Computed values

| formula | symmetry | system | theory | remark | result |
|---|---|---|---|---|---|
| Zr2Fe3Si | P63/mmc | (10-12) surface, ending in Zr over 2 Fe, Zr and Fe | DFT (r2SCAN) | - | tensile surface stress averaged over directions 1.6 N/m |
| CaWB3 | P21/m | (001) surface, ending in Ca over W | DFT (r2SCAN) | - | work function 3.4 eV |
| RbYTe2(0001) surface | P6_3/mmc | outermost layer a half-occupied layer of Rb, subsurface Te | r2SCAN+rVV10 | The ionisation energy lies outside the usual range, so it may be wrong | surface energy 0.5 J/m² |
| diamond cubic Si | Fd-3m | Ge_Si–Ni_i | DFT (r2SCAN) | Ge_Si–Ni_i(0) is lower with its parts further apart | binding energy (positive if they attract) (Ge_Si(0) + Ni_i(0) → Ge_Si–Ni_i(0)) -0.12 eV |